First-principles data

According to rMGGAC, MgZn4STe4 [I-4] has a theoretical band gap E_g of 2.84 eV.